According to PBE, the (11$\bar{2}$0) surface plane of intermetallic PdFe in R$\bar{3}$m (9.5 Å slab) has an electron work function of 4.3 eV.